## Tl2CdThSe4 [P2/m]
r2SCAN meta-GGA results
cell volume per atom: 30 Å3/atom

## RbNbO$_{3}$ [C2/m]
HSE06 hybrid DFT results
computed E$_{g}$: 4.5 eV

## Ba$_{3}$ReN$_{4}$I [P2$_{1}$/m]
r2SCAN+rVV10 results
cell volume per atom: 24 Å3/atom

## CaLaSnH [P4/nmm]
r2SCAN meta-GGA results
net magnetization: 0.0 Bohr magnetons per atom

## Na$_{2}$LuScO$_{4}$ [P2/m]
HSE06 hybrid DFT results
cell volume per atom: 12 Å3/atom

## RbClO4 [I41/amd]
r2SCAN meta-GGA results
volumetric mass density: 3.13 g/cm^3
energy relative to competing phases: 27 meV/atom
cohesive energy per atom: 2.97 eV/atom
experiment: RbClO4 (Pnma): density 3.04 g/cm³ (298 K)

## NaLi$_{2}$Cu$_{2}$S$_{3}$ [R$\bar{3}$m]
r2SCAN+rVV10 results
heat of formation: -1.0 eV/atom

## (NO$_{2}$)BrF$_{6}$ [R$\bar{3}$]
r2SCAN+D4 results
net magnetization: 0.0 Bohr magnetons per atom